First-principles data

Hg₆Tl (space group P4/mmm, #123) by r2SCAN meta-GGA → net magnetization 0.00 μB per atom
hexagonal GeSb4Te7 (space group P-3m1) by r2SCAN+D4 → net magnetization 0.00 μB per atom
Ta2NbB2 (space group P4/mbm) by r2SCAN meta-GGA → net magnetization 0.00 μB per atom
Ba2GeSe (space group Cmcm) by r2SCAN meta-GGA → net magnetization 0.00 μB per atom
La₂Zr₃Si₄ (space group P2₁/c, #14) by r2SCAN meta-GGA (remark: the magnetic order is undecided) → net magnetization 0.06 μB per atom
Mn₂Pd₄GaSb (space group R-3m, #166) by r2SCAN meta-GGA → net magnetization 1.11 μB per atom
Ti₄Co₇Ge₆ (space group Im-3m, #229) by r2SCAN meta-GGA → net magnetization 0.06 μB per atom
La₅Pb₃C (space group P6₃/mcm, #193) by r2SCAN meta-GGA (remark: the magnetic order is undecided) → net magnetization 0.13 μB per atom
Mg₂VO₃ (space group P-3m1, #164) by r2SCAN+U → net magnetization 0.00 μB per atom
Li₂NiTiO₄ (space group P2/m, #10) by r2SCAN+U → net magnetization 0.00 μB per atom
CaGaN (space group P4/nmm, #129) by r2SCAN+rVV10 → net magnetization 0.00 μB per atom
MgCdZn2S4 (space group I-42m) by r2SCANh → net magnetization 0.00 μB per atom